| crystal | symmetry | method | permittivity at 633 nm (ε1) | permittivity at 633 nm (ε2) |
|---|---|---|---|---|
| Ag6AuSb | P-1 | r²SCAN | -15 | 19 |
| Ir2Al9 | P2_1/c, no. 14 | r²SCAN | 5.3 | 26 |
| Sr2PdAgN | P4/mmm | r²SCAN | 5.2 | 9.0 |
| Ba2PdZn3Sn4 | P-4m2, no. 115 | r²SCAN | 1.5 | 18 |
| SrIn2Ga | P4/nmm | r²SCAN | -5.2 | 34 |
| Sr3Ni2Cu2Sb4 | P-3m1, no. 164 | r2SCAN+rVV10 | 8.1 | 7.3 |
| La5AsTe4 | I4/mmm, no. 139 | r2SCAN+rVV10 | 3.2 | 3.4 |
| La3Pd7Cu2 | R-3m | r²SCAN | -0.92 | 23 |
| MgZn | Pmma, no. 51 | r²SCAN | -32 | 21 |
| V4C | I4_1/amd, no. 141 | r²SCAN | 3.3 | 31 |
| Pd3PtSi4 | Pm, no. 6 | r²SCAN | 5.9 | 16 |
| Cs3RbTl2F9 | P-3m1, no. 164 | r²SCAN | 1.8 | 0.74 |
| ZrSn | Pnma, no. 62 | r²SCAN | 3.7 | 17 |
| HfTiNbPt | P4mm, no. 99 | r²SCAN | -8.8 | 25 |
| LaCu2Al5 | Immm, no. 71 | r²SCAN | 2.0 | 34 |
| Pt7Ga2Sn | I4/mmm, no. 139 | r²SCAN | -4.7 | 26 |
| Ti5CSb3 | P6_3/mcm, no. 193 | r²SCAN | 5.4 | 20 |
| YAg2Sb2 | Cmcm, no. 63 | r²SCAN | 0.52 | 14 |
| Ti2Fe2Rh2InAl | P-4m2, no. 115 | r²SCAN | 5.4 | 19 |
| Sr2AgSn5 | I4mm, no. 107 | r²SCAN | -5.4 | 20 |
| HfTiN | Pmn21 | r²SCAN | 5.4 | 17 |
| LaZrSn | I4/mmm, no. 139 | r²SCAN | 1.9 | 16 |
| Ta5VFe4 | P4/mmm | r²SCAN | 2.7 | 26 |
| LaNiIrGa2 | P4/nmm, no. 129 | r²SCAN | 4.2 | 23 |
| Ba4Pd3Cu | Pmm2, no. 25 | r²SCAN | 2.8 | 11 |
| LaTiSi3 | P6_3/mmc, no. 194 | r²SCAN | 7.6 | 17 |
| AgInS2 | Pmn2_1, no. 31 | r2SCAN+rVV10 | 7.3 | 3.3 |
| Co5Ge7 | I4mm | r²SCAN | 10 | 19 |
| SrMgCu2Ge2 | P-3m1, no. 164 | r²SCAN | 0.91 | 6.5 |
| LaIn3Bi2 | C2/c, no. 15 | r2SCAN+rVV10 | -16 | 26 |
| K2PaWO6 | Fm-3m, no. 225 | r²SCAN | 1.8 | 1.3 |
| Ta7W | R-3m, no. 166 | r²SCAN | -1.6 | 9.8 |